First-principles data

trigonal B2Be2Nb (space group P-3m1, #164) was studied in a learned potential, on a structure that the potential relaxed and DFT didn't, where its volume after relaxation with a machine-learning interatomic potential instead of DFT equals 9.66 Å³ per atom, its E_f (MLIP energy and geometry, not DFT-relaxed) equals -0.198 eV per atom and its ΔE_MLIP vs. competing phases (MLIP-relaxed, not DFT-relaxed) equals 274 meV atom⁻¹.
Within a learned potential, on a structure that the potential relaxed and DFT didn't, NaZnNi3O5 (space group P-1) is found to have a volume after relaxation with a machine-learning interatomic potential instead of DFT of 9.53 Å³ per atom, an E_f (MLIP energy and geometry, not DFT-relaxed) of -1.362 eV per atom and a ΔE_MLIP vs. competing phases (MLIP-relaxed, not DFT-relaxed) of 53 meV atom⁻¹.
Within a learned potential, on a structure that the potential relaxed and DFT didn't, rhombohedral AuScSe2 (space group R-3m, #166) is found to have a volume after relaxation with a machine-learning interatomic potential instead of DFT of 25.45 Å³ per atom, an E_f (MLIP energy and geometry, not DFT-relaxed) of -1.114 eV per atom and a ΔE_MLIP vs. competing phases (MLIP-relaxed, not DFT-relaxed) of 111 meV atom⁻¹.
Ho5Mg3P5S2 (space group P3m1) was studied in a learned potential, on a structure that the potential relaxed and DFT didn't, where its volume after relaxation with a machine-learning interatomic potential instead of DFT equals 21.27 Å³ per atom, its E_f (MLIP energy and geometry, not DFT-relaxed) equals -1.595 eV per atom and its ΔE_MLIP vs. competing phases (MLIP-relaxed, not DFT-relaxed) equals 73 meV atom⁻¹.
tetragonal B2GeRe5W2 (space group P4/mbm, #127) was studied in a learned potential, on a structure that the potential relaxed and DFT didn't, where its volume after relaxation with a machine-learning interatomic potential instead of DFT equals 12.91 Å³ per atom, its E_f (MLIP energy and geometry, not DFT-relaxed) equals -0.058 eV per atom and its ΔE_MLIP vs. competing phases (MLIP-relaxed, not DFT-relaxed) equals 106 meV atom⁻¹.
Nb6MoGe3B8 (space group P3m1) was studied in a learned potential, on a structure that the potential relaxed and DFT didn't, where its volume after relaxation with a machine-learning interatomic potential instead of DFT equals 11.57 Å³ per atom, its E_f (MLIP energy and geometry, not DFT-relaxed) equals -0.650 eV per atom and its ΔE_MLIP vs. competing phases (MLIP-relaxed, not DFT-relaxed) equals 34 meV atom⁻¹.
Within a learned potential, on a structure that the potential relaxed and DFT didn't, HfAuSi (space group Pnma) is found to have a volume after relaxation with a machine-learning interatomic potential instead of DFT of 16.76 Å³ per atom, an E_f (MLIP energy and geometry, not DFT-relaxed) of -0.594 eV per atom and a ΔE_MLIP vs. competing phases (MLIP-relaxed, not DFT-relaxed) of 14 meV atom⁻¹.
Within a learned potential, on a structure that the potential relaxed and DFT didn't, orthorhombic BKSe2 (space group Fddd, #70) is found to have a volume after relaxation with a machine-learning interatomic potential instead of DFT of 24.56 Å³ per atom, an E_f (MLIP energy and geometry, not DFT-relaxed) of -0.734 eV per atom and a ΔE_MLIP vs. competing phases (MLIP-relaxed, not DFT-relaxed) of 33 meV atom⁻¹.
Within a learned potential, on a structure that the potential relaxed and DFT didn't, trigonal Bi2Te (space group P-3m1, #164) is found to have a volume after relaxation with a machine-learning interatomic potential instead of DFT of 33.13 Å³ per atom, an E_f (MLIP energy and geometry, not DFT-relaxed) of 0.002 eV per atom and a ΔE_MLIP vs. competing phases (MLIP-relaxed, not DFT-relaxed) of 124 meV atom⁻¹.
tetragonal CdGeLaO (space group P4/nmm, #129) was studied in a learned potential, on a structure that the potential relaxed and DFT didn't, where its volume after relaxation with a machine-learning interatomic potential instead of DFT equals 20.78 Å³ per atom, its E_f (MLIP energy and geometry, not DFT-relaxed) equals -1.701 eV per atom and its ΔE_MLIP vs. competing phases (MLIP-relaxed, not DFT-relaxed) equals 74 meV atom⁻¹.
Within a learned potential, on a structure that the potential relaxed and DFT didn't, rhombohedral C4ErNb3 (space group R-3m, #166) is found to have a volume after relaxation with a machine-learning interatomic potential instead of DFT of 11.85 Å³ per atom, an E_f (MLIP energy and geometry, not DFT-relaxed) of -0.659 eV per atom and a ΔE_MLIP vs. competing phases (MLIP-relaxed, not DFT-relaxed) of -11 meV atom⁻¹.
Within a learned potential, on a structure that the potential relaxed and DFT didn't, Ti4MoTc (space group C2/m) is found to have a volume after relaxation with a machine-learning interatomic potential instead of DFT of 16.08 Å³ per atom, an E_f (MLIP energy and geometry, not DFT-relaxed) of -0.161 eV per atom and a ΔE_MLIP vs. competing phases (MLIP-relaxed, not DFT-relaxed) of 48 meV atom⁻¹.